Computed values

* Nb<sub>5</sub>Pb<sub>2</sub>Te<sub>2</sub> in No. 139: r2SCAN+rVV10 volume 22.9 Å³ per atom
* Ir<sub>6</sub>K<sub>3</sub>O<sub>19</sub>Y in No. 146: r2SCAN formation energy -1.23 eV per atom
* Ca<sub>5</sub>Nb<sub>4</sub>O<sub>19</sub>RbTa<sub>2</sub> in No. 26: r2SCAN volume 13.2 Å³ per atom
* FO<sub>2</sub>Sb in No. 15: HSE06 formation energy -1.53 eV per atom
* K2MoO4 in C2/m: GW (G₀W₀@r2SCAN) calculated band gap 7.42 eV
* PbSeO4 in I41/a: r2SCAN magnetic moment 0.00 μB per atom
* GaClF2 in P4/ncc: r2SCAN electron effective mass 0.48 electron masses
* SnGe17As2 in R3m: r2SCAN+rVV10 volume 23.1 Å³ per atom
* CrGe<sub>6</sub>Sn<sub>6</sub>Te<sub>13</sub> in No. 1: PBEsol formation energy -0.14 eV per atom
* CoSnTi in No. 216, interstitial H: r2SCAN change of the cell's net moment with one H atom added 0.76 μB
* cadmium(II) selenide in No. 194: r2SCAN+rVV10 magnetic moment 0.00 μB per atom
* PdSn in No. 194: r2SCAN magnetic moment 0.00 μB per atom
* Mg<sub>4</sub>STe<sub>3</sub> in No. 25: the study of doping limits (r2SCAN+rVV10, against HSE06's band edges) n-type doping limit below the conduction-band bottom -0.47 eV, p-type doping limit above the valence-band top 0.14 eV, higher doping limit 0.14 eV
* Ca<sub>3</sub>Lu<sub>8</sub>O<sub>16</sub>Sr in No. 115: r2SCAN formation energy -3.63 eV per atom
* TmAu2 in I4/mmm: r2SCAN density 15.58 g/cm³, energy above competing phases -82 meV/atom, states at Fermi level 0.32 per eV per atom
* lead monoxide in No. 54: r2SCAN+rVV10 shear modulus 16 GPa, Young's modulus 42 GPa
* CuLa<sub>2</sub>Te in No. 166: r2SCAN (remark: the magnetic order is undecided) largest atomic moment 0.16 μB, magnetisation 0.00 T, size of the spin polarisation at Fermi level 0.00 %, lead of parallel spins over the best other order -1 meV per magnetic atom
* Ir2As3Te in P21: r2SCAN formation energy -0.42 eV per atom
* InGdBa<sub>35</sub>Ge<sub>15</sub>O<sub>4</sub> in Pm, monoclinic: r2SCAN formation energy -0.91 eV per atom
* GeNa<sub>2</sub>S<sub>3</sub> in No. 14: derived from HSE06, and from the study of self-trapping (r2SCAN+rVV10, with the carrier's self-interaction removed) calculated band gap less the depth of the self-trapped hole's level 2.89 eV
* Al<sub>8</sub>C<sub>7</sub>Zr in No. 166: r2SCAN shear modulus 132 GPa, Young's modulus 317 GPa
* pyrite-type magnesium ditelluride: DD-r2SCANH with spin-orbit coupling calculated band gap 1.84 eV
* BBaNPd in No. 129: r2SCAN volume 16.5 Å³ per atom
* orthorhombic MgSiN2 in Pna21, (110) surface: r2SCAN+rVV10 (remark: may be polar) surface energy 2.61 J/m²